Simulation summary

RPBE run on Sc4ZrN5 (Immm), (0 1 0) surface (remark: on (010), N next to Sc, H to N) finished: E_ads(dissociated NH3, adjacent fragments, RPBE) = 0.05 eV
RPBE run on CoNi2 (Immm), (110) surface (remark: on (110), next to Co and Ni) finished: E_ads(dissociated NH3, adjacent fragments, RPBE) = -0.25 eV
RPBE run on Ca7Ge3O2 (Cmmm), (0 1 0) surface (remark: on (010), N next to Ca and Ge, H to Ge) finished: E_ads(dissociated NH3, adjacent fragments, RPBE) = -0.35 eV
RPBE run on Sc2TiN3 (I4/mmm), (0 0 1) surface (remark: on (001), N next to Sc, H to N) finished: E_ads(dissociated NH3, adjacent fragments, RPBE) = 0.35 eV